Simulation summary

We ran ωB97M-V/SMD//B3LYP-D4 with no outer waters on the aqueous species Bi(NH3)(H2O)7³⁺ (snub disphenoid, spin singlet) and found that its IAO partial charge of Bi is 1.81 e, its intrinsic atomic orbital charge on the ammonia ligand is 0.27 e, its average IAO charge per water ligand is 0.13 e and its IAO partial charge of the most positively charged hydrogen atom is 0.435 e.
When the aqueous species Bi(NH3)5(H2O)2³⁺ (distorted pentagonal bipyramidal, singlet) is calculated with ωB97M-V/SMD//B3LYP-D4 with no outer waters, the IAO partial charge of Bi is 1.65 e, the IAO fragment charge averaged over the NH3 ligands is 0.24 e, the average IAO charge per water ligand is 0.06 e and the IAO partial charge of the most positively charged hydrogen atom is 0.424 e.
When aqueous [Bi(C6H5N3)(H2O)8]³⁺ (tricapped trigonal prismatic, singlet, ligand bound by 1 ring N, protonated at ring N; ligand, in any protonation state: benzotriazole) is calculated with ωB97M-V/SMD//B3LYP-D4 with no outer waters, the IAO partial charge of Bi is 1.80 e, the intrinsic atomic orbital charge on the benzotriazole ligand is 0.23 e, the average IAO charge per water ligand is 0.12 e and the IAO partial charge of the most positively charged hydrogen atom is 0.432 e.
We ran ωB97M-V/SMD//B3LYP-D4 with no outer waters on [BiCl(H2O)7]²⁺(aq) (snub disphenoid, spin singlet) and found that its IAO partial charge of Bi is 1.72 e, its IAO charge on the Cl ligand is -0.59 e, its average IAO charge per water ligand is 0.13 e and its IAO partial charge of the most positively charged hydrogen atom is 0.434 e.